First-principles data

When self-trapped holes (a peroxide at charge +2) in amorphous Ga-Zn oxide (Ga:Zn = 2:1) is calculated with DD-PBE0 (remark: a learned potential made the glass; not checked against measurements, and a related check on crystals missed), the standard deviation of the (+2/0) charge transition level across sites at the top of the valence band is 0.17 eV and the σ[ε(+2/0) − E<sub>v</sub>] across sites at the VBM is 0.20 eV.